First-principles data

clean W(110) surface, N atom (in C4H12N2Sn; bonded to 2 C and Sn, and to W of the surface) of reacted Sn(NMe2)4 (split into C4H12N2Sn (on W) and 2 × C2H6N (on W)), adsorbed at an areal density of 0.88/nm²; r²SCAN+rVV10 (remark: other products may be lower); N–C bond length: 1.46 Å; N–Sn bond length: 2.18 Å; adsorbate–surface N–W bond length: 2.32 Å; z − z(top heavy atom of the adsorbate-free surface): 2.4 Å
Ru(0001) surface with a 1/4 ML p(2×2) oxygen adlayer in hcp hollow sites, N atom (in C6H18HfN3; bonded to 2 C and Hf; one of 2 alike) of the adsorbed product of the step Hf(NMe2)4 → Hf(NMe2)3* + NMe2*, adsorbed at an areal density of 0.99/nm²; r²SCAN+rVV10 (remark: the product may have lower forms); N–C bond length: 1.45 Å; N–Hf bond length: 2.06 Å; z − z(top heavy atom of the adsorbate-free surface): 3.0 Å
surface-hydroxylated m-HfO2(-111) (2.3 OH_t and 2.3 OH_br per nm²), N atom (in C8H25N4Sn; bonded to 2 C and Sn, and to Hf of the surface; one of 2 alike) of reacted Sn(NMe2)4 (turned into C8H25N4Sn (with H from the slab, on Hf and O)), adsorbed at an areal density of 0.76/nm²; r²SCAN+rVV10 (remark: other products may be lower); N–C bond length: 1.48 Å; N–Sn bond length: 2.24 Å; adsorbate–surface N–Hf bond length: 2.41 Å; z − z(top heavy atom of the adsorbate-free surface): 0.9 Å
gaseous tris(dimethylamido)(isopropyl)tin (Sn(iPr)(NMe2)3), N atom (bonded to 2 C and Sn; one of 3 alike), free molecule; r²SCAN+rVV10; N–C bond length: 1.45 Å; N–Sn bond length: 2.04 Å